1. Ce2Mo2C3 (C2/m), (31-1) surface, ending in Mo over Ce2C3: r²SCAN isotropic surface stress f (tensile positive) 1.5 N/m
2. zircon-type TbCrO4, (1 0 0)-oriented surface, terminated by O over TbCrO2: r²SCAN isotropic surface stress f (tensile positive) 1.3 N/m
3. LaTi2Ir2 intermetallic (No. 139), (1 0 1)-oriented surface, terminated by half a layer of La over Ti: r²SCAN isotropic surface stress f (tensile positive) 1.8 N/m
4. Ru2AlSn (Fm-3m), (110) surface, ending in Ru2AlSn over Ru2AlSn: r²SCAN isotropic surface stress f (tensile positive) 3.4 N/m
5. BaAg intermetallic (No. 62), (0 0 1)-oriented surface, terminated by Ag over Ba: r²SCAN isotropic surface stress f (tensile positive) 0.3 N/m
6. bismuth copper selenide (BiCuSe2) (No. 62), (0 0 1)-oriented surface, terminated by Se over Cu: r2SCAN+rVV10 isotropic surface stress f (tensile positive) 0.0 N/m
7. Zr4GaC3 (P63/mmc), (10-10) surface, ending in Ga (out of Zr2GaC2) over 2 Zr (out of Zr4C2), 2 C (out of Zr2GaC2), Zr2Ga (out of Zr2GaC2), Zr2C2 (out of Zr4C2), Zr2C2 (out of Zr2GaC2) and Zr2GaC2: r²SCAN isotropic surface stress f (tensile positive) 1.3 N/m
8. orthorhombic Bi2S3, (1 0 0)-oriented surface, terminated by S over Bi: r2SCAN+rVV10 isotropic surface stress f (tensile positive) 0.2 N/m
9. NiFeO(PO4) (No. 62), (0 0 1)-oriented surface, terminated by 2 O over Fe: r2SCAN+U isotropic surface stress f (tensile positive) 2.3 N/m
10. iridium boride (Ir3B2) (No. 74), (0 0 1)-oriented surface, terminated by 2 Ir over B: r²SCAN isotropic surface stress f (tensile positive) 1.5 N/m
11. yttrium indium nitride (Y9In3N2) (No. 164), (10-10)-oriented surface, terminated by half a layer of YIn over 2 Y: r²SCAN isotropic surface stress f (tensile positive) 1.0 N/m
12. scandium platinum silicide (Sc2Pt3Si2) (No. 55), (0 1 0)-oriented surface, terminated by Sc over Si: r²SCAN isotropic surface stress f (tensile positive) 1.0 N/m